First-principles data

tetragonal (P42/nmc) Hf0.75Zr0.25O2 with La on 6.25% of the cation sites and compensating vacancies on 1.56% of the O sites, stress-free, one quasi-random Hf23Zr7La2O63 cell | DFT (LDA) (remark: the same calculation in r2SCAN+rVV10 missed its lab check; the tetragonal cell is distorted, and is tetragonal only on average) | energy referenced to the polar Pca21 structure 20.1 meV per formula unit